DFT results

According to DFT (r2SCAN), a Ga atom occupying a Si lattice site paired with Si on the C site in 4H-SiC (4H polytype, charge 0, Cs symmetry, local vibrational mode: the 2nd highest of 2, in a phonon gap) (remark: its lab check passed, but had no case like this) has a harmonic wavenumber of 663 cm⁻¹, an ω$_{harm}$ (defect ²⁸Si → ³⁰Si) of 653 cm⁻¹ and a harmonic LVM wavenumber, ³⁰Si replacing ²⁸Si on one Si site 2.15 Å away from the defect's Si of 657 cm⁻¹.